Simulation summary

ordered Ga0.75Al0.25N (space group Pm) was studied in r2SCAN (on a learned potential's structures, which DFT didn't relax again where its forces were small, with any size correction from that potential's own relaxations), where its migration barrier for interstitial Cu along the easiest path equals 0.776 eV.
Within r2SCAN (on a learned potential's structures, which DFT didn't relax again where its forces were small, with any size correction from that potential's own relaxations), spinel magnesium gallium oxide (ion: Cu, by: interstitial, directions: 1) is found to have a migration barrier for interstitial Cu along the easiest path of 0.2 eV.
Within r2SCAN+U (on a learned potential's structures, which DFT didn't relax again where its forces were small, with any size correction from that potential's own relaxations), ZnFeCrO4 spinel (space group Imma) is found to have a migration barrier for interstitial Cu along the easiest path of 0.378 eV.
Within r2SCAN+U (on a learned potential's structures, which DFT didn't relax again where its forces were small, with any size correction from that potential's own relaxations), NiGaCrO4 (space group P4122) is found to have a migration barrier for interstitial Cu along the easiest path of 0.269 eV.
Within r2SCAN+U (on a learned potential's structures, which DFT didn't relax again where its forces were small, with any size correction from that potential's own relaxations), NiTeO3 (space group Pnma) is found to have a migration barrier for interstitial Cu along the easiest path of 0.624 eV.
zinc carbodiimide (ZnCN2) (space group I-42d) was studied in r2SCAN (on a learned potential's structures, which DFT didn't relax again where its forces were small, with any size correction from that potential's own relaxations), where its migration barrier for interstitial Cu along the easiest path equals 0.683 eV.
Within r2SCAN (on a learned potential's structures, which DFT didn't relax again where its forces were small, with any size correction from that potential's own relaxations), La2Hf2O7 (space group P21) (ion: Cu, by: interstitial, directions: 1) is found to have a migration barrier for interstitial Cu along the easiest path of 0.476 eV.
Within r2SCAN (on a learned potential's structures, which DFT didn't relax again where its forces were small, with any size correction from that potential's own relaxations), strontium pyrotantalate (Sr2Ta2O7) (space group Cmcm) (ion: Cu, by: interstitial, directions: 1) is found to have a migration barrier for interstitial Cu along the easiest path of 0.195 eV.
Within r2SCAN (on a learned potential's structures, which DFT didn't relax again where its forces were small, with any size correction from that potential's own relaxations), Gd3N2Se (space group P-3m1) is found to have a migration barrier for interstitial Cu along the easiest path of 1.013 eV.
Ba2SiO4 (space group Pnma) was studied in r2SCAN (on a learned potential's structures, which DFT didn't relax again where its forces were small, with any size correction from that potential's own relaxations), where its migration barrier for interstitial Cu along the easiest path equals 0.654 eV.
K2V3O8 fresnoite was studied in r2SCAN (on a learned potential's structures, which DFT didn't relax again where its forces were small, with any size correction from that potential's own relaxations) (remark: here with no correction for the supercell's size), where its migration barrier for interstitial Cu along the easiest path equals 1.164 eV.
Within r2SCAN (on a learned potential's structures, which DFT didn't relax again where its forces were small, with any size correction from that potential's own relaxations), β-dibarium titanate is found to have a migration barrier for interstitial Cu along the easiest path of 1.102 eV.
Within r2SCAN (on a learned potential's structures, which DFT didn't relax again where its forces were small, with any size correction from that potential's own relaxations), YTiNbO6 (space group P21/c) (ion: Cu, by: interstitial, directions: 1) is found to have a migration barrier for interstitial Cu along the easiest path of 0.73 eV.
Yb2Sn2O7 (space group Fd-3m) was studied in r2SCAN (on a learned potential's structures, which DFT didn't relax again where its forces were small, with any size correction from that potential's own relaxations), where its migration barrier for interstitial Cu along the easiest path equals 1.934 eV.
Bi2Ge3O9 (space group P63/m) was studied in r2SCAN (on a learned potential's structures, which DFT didn't relax again where its forces were small, with any size correction from that potential's own relaxations), where its migration barrier for interstitial Cu along the easiest path equals 0.293 eV.
CaFe2O4-type strontium yttrate was studied in r2SCAN (on a learned potential's structures, which DFT didn't relax again where its forces were small, with any size correction from that potential's own relaxations), where its migration barrier for interstitial Cu along the easiest path equals 0.844 eV.
Within r2SCAN (on a learned potential's structures, which DFT didn't relax again where its forces were small, with any size correction from that potential's own relaxations), alpha-Zr2N2S (ion: Cu, by: interstitial, directions: 1) is found to have a migration barrier for interstitial Cu along the easiest path of 1.315 eV.
Within r2SCAN (on a learned potential's structures, which DFT didn't relax again where its forces were small, with any size correction from that potential's own relaxations), B1 barium monoxide is found to have a migration barrier for interstitial Cu along the easiest path of 0.496 eV.
Sc3AlO6 (space group R-3) was studied in r2SCAN (on a learned potential's structures, which DFT didn't relax again where its forces were small, with any size correction from that potential's own relaxations), where its migration barrier for interstitial Cu along the easiest path equals 1.286 eV.
pseudobrookite cobalt dititanate was studied in r2SCAN+U (on a learned potential's structures, which DFT didn't relax again where its forces were small, with any size correction from that potential's own relaxations), where its migration barrier for interstitial Cu along the easiest path equals 1.046 eV.
Within r2SCAN+U (on a learned potential's structures, which DFT didn't relax again where its forces were small, with any size correction from that potential's own relaxations), γ-magnesium orthogermanate (ion: Cu, by: interstitial, directions: 1) is found to have a migration barrier for interstitial Cu along the easiest path of 0.201 eV.
beta-cobalt(II) orthosilicate (ion: Cu, by: interstitial, directions: 1) was studied in r2SCAN (on a learned potential's structures, which DFT didn't relax again where its forces were small, with any size correction from that potential's own relaxations), where its migration barrier for interstitial Cu along the easiest path equals 1.001 eV.
Within r2SCAN (on a learned potential's structures, which DFT didn't relax again where its forces were small, with any size correction from that potential's own relaxations), InNbO3 (space group R-3) (ion: Cu, by: interstitial, directions: 1) (remark: here with no correction for the supercell's size) is found to have a migration barrier for interstitial Cu along the easiest path of 0.775 eV.
Within r2SCAN (on a learned potential's structures, which DFT didn't relax again where its forces were small, with any size correction from that potential's own relaxations), orthorhombic calcium titanium oxide is found to have a migration barrier for interstitial Cu along the easiest path of 0.488 eV.
Within r2SCAN+U (on a learned potential's structures, which DFT didn't relax again where its forces were small, with any size correction from that potential's own relaxations), MnAlSiO5 (space group Pnma) (ion: Cu, by: interstitial, directions: 1) is found to have a migration barrier for interstitial Cu along the easiest path of 0.815 eV.
HfSnO4 (space group Cmmm) (ion: Cu, by: interstitial, directions: 1) was studied in r2SCAN (on a learned potential's structures, which DFT didn't relax again where its forces were small, with any size correction from that potential's own relaxations), where its migration barrier for interstitial Cu along the easiest path equals 0.176 eV.
Within r2SCAN (on a learned potential's structures, which DFT didn't relax again where its forces were small, with any size correction from that potential's own relaxations), ThGeO4 (space group I41/a) is found to have a migration barrier for interstitial Cu along the easiest path of 0.537 eV.
LiTaO2 (space group P63/mmc) was studied in r2SCAN (on a learned potential's structures, which DFT didn't relax again where its forces were small, with any size correction from that potential's own relaxations), where its migration barrier for interstitial Cu along the easiest path equals 0.1 eV.
Within r2SCAN (on a learned potential's structures, which DFT didn't relax again where its forces were small, with any size correction from that potential's own relaxations), scheelite-type barium tungsten oxide (space group I41/a) is found to have a migration barrier for interstitial Cu along the easiest path of 0.506 eV.
Ba3Sn2O7 (space group I4/mmm) was studied in r2SCAN (on a learned potential's structures, which DFT didn't relax again where its forces were small, with any size correction from that potential's own relaxations), where its migration barrier for interstitial Cu along the easiest path equals 0.501 eV.
Within r2SCAN (on a learned potential's structures, which DFT didn't relax again where its forces were small, with any size correction from that potential's own relaxations), lead zirconium oxide (PbZrO3) (space group Amm2) is found to have a migration barrier for interstitial Cu along the easiest path of 1.169 eV.
Ta3O6N (space group Cm) (ion: Cu, by: interstitial, directions: 1) was studied in r2SCAN (on a learned potential's structures, which DFT didn't relax again where its forces were small, with any size correction from that potential's own relaxations) (remark: here with no correction for the supercell's size), where its migration barrier for interstitial Cu along the easiest path equals 0.614 eV.